r²SCAN+U run on hexagonal Rb3CoO3Br (P63/m) (remark: the magnetic order is undecided) finished: net magnetic moment = 0.12 μB per atom
r2SCAN run on triclinic Ni3O4(OH)2 (P-1) finished: net magnetic moment = 0.00 μB per atom
LDA run on cubic CoNiBe2 (Fm-3m) finished: net magnetic moment = 0.00 μB per atom
r2SCAN run on RbBS2 (R-3c) finished: net magnetic moment = 0.00 μB per atom
PBE run on orthorhombic LiCaCl3 (Cmc21) finished: net magnetic moment = 0.00 μB per atom
r2SCAN run on rhombohedral Rb3Au3Bi2 (R-3m) finished: net magnetic moment = 0.00 μB per atom
r2SCAN run on tetragonal perovskite RbTaO3 (P4mm) finished: net magnetic moment = 0.00 μB per atom
r2SCAN run on HfTi2C2 (C2/m) finished: net magnetic moment = 0.00 μB per atom